Simulation summary

amorphous SiO2 film surface with an areal OH density of 4.1/nm², reaction C2H2N3* + H2O → triazole + OH* at a full inhibitor layer of 1,2,4-triazole (bound by triazole + OH* → C2H2N3* + H2O; 3.4 per nm²), 1.45 nm² cell, gas at 10 Pa; transition-state theory on rev-vdW-DF2//r2SCAN+rVV10 (remark: r2SCAN+rVV10 missed its lab check on layers' densities and losses; one patch of a glass that a learned potential made; the slab has a lower form); Arrhenius activation energy of the reaction from the adsorbed state (250 °C): 0.19 eV; log10 of the rate constant of the reaction from the adsorbed state in s⁻¹ (250 °C): 11.3; log10 of the reverse rate constant in s⁻¹ (250 °C): 6.5; Arrhenius activation energy of desorption of the gaseous product (250 °C): 0.47 eV; log10 of the rate constant of desorption of the gaseous product in s⁻¹ (250 °C): 12.2; log10 of the reaction probability per collision (250 °C): -0.8
a-Si3N4 with 4.3 NH2/nm² and 4.3 NH/nm², reaction [C5H7O2]* + Mo(CO)6 → [C5H7O2]Mo(CO)5* + CO at a full inhibitor layer of acetylacetone (enol) (bound by Hacac + NH2* → C5H7O2* + NH3; 3.4 per nm²), less one molecule per cell,, 1.16 nm² cell, gas at 10 Pa; transition-state theory on HSE06-D3(BJ)//r2SCAN+rVV10 (remark: not checked against measurements; an unconfirmed saddle; its edge-sharing tetrahedra may be unusually reactive; one patch of a glass that a learned potential made; the slab has a lower form; with estimated vibrations); Arrhenius activation energy of the reaction from the adsorbed state (250 °C): 1.34 eV; log10 of the rate constant of the reaction from the adsorbed state in s⁻¹ (250 °C): -0.4; log10 of the reverse rate constant in s⁻¹ (250 °C): 5.2; log10 of the reaction probability per collision (250 °C): -12.0